formula	space group	system	method	workfunction [eV]
YCoC<sub>2</sub>	Amm2, no. 38	(010) surface plane, 9.0 Å film	DFT-PBE	4.1
Hf<sub>4</sub>CN<sub>2</sub>	I4/mmm, no. 139	(100) surface plane, 11.2 Å film	DFT (LDA)	3.2
CuAu-type NaBi	-	(110) surface plane, 14.4 Å film	DFT-PBE	3.1
In<sub>3</sub>GaTe<sub>4</sub>	I-42m, no. 121	(100) surface plane, 16.4 Å film	DFT-PBE	4.3